formula, symmetry, case, theory, remark, result, experiment
triclinic C9H6FNO3Te, P-1, -, r²SCAN+D3(BJ)-ATM, without LO-TO splitting, highest Γ-point phonon frequency 3258 cm^-1, -
tetragonal BaMg2Au2, I4/mmm, +1.5% uniaxial deformation along [001], DFT-PBEsol, -, average DOS within approximately ±0.2 eV of the Fermi level 0.477 states/eV per atom; strain energy per atom 0.664 meV/atom; uniaxial stress σ (positive in tension) 0.679 GPa, -
monoclinic Co2Pt2NiAl, C2/m, -1.5% uniaxial deformation along [001], DFT-r2SCAN, -, calculated bandgap 0.00 eV, -
orthorhombic PdNi2B, Cmcm, -, r²SCAN-L, doubtful: it includes the strain energy of another functional's geometry, E_f -0.18 eV atom⁻¹, -
orthorhombic Sc2S3, Fddd, -, optB88-vdW, -, calculated minimum vertical band gap 1.081 eV, band gap = 2.8 eV
AgF, -, "atomically thin sheet, biaxial in-plane strain ε = +2%", DFT-HSE06, -, E_vac − E_CBM 4.84 eV, -
trigonal MgZn5Te6, P3m1, -, WC, doubtful: it includes the strain energy of another functional's geometry, E_f -0.45 eV atom⁻¹, -
rhombohedral In5NAs2Sb2, R3m, -, DFT-r2SCAN, -, average DOS within approximately ±0.2 eV of the Fermi level 0.136 states/eV per atom, -
trigonal MoRu6Co3, P3m1, +3% (10-10) biaxial strain, SevenNet-l3i5 (machine-learned potential), -, volume 13.8 Å³/atom, -
monoclinic Ca4Pd3PtZn2, C2, -, r²SCAN+rVV10, -, average DOS within approximately ±0.2 eV of the Fermi level 0.383 states/eV per atom, -
orthorhombic Lu4AsTe3, Cmmm, lattice fixed to that of Sc4AsTe3, OFR2, -, average DOS within approximately ±0.2 eV of the Fermi level 0.357 states/eV per atom, -
tetragonal W2CoNiAl4, P4mm, -, PBEsol+SOC, -, average DOS within approximately ±0.2 eV of the Fermi level 0.547 states/eV per atom, -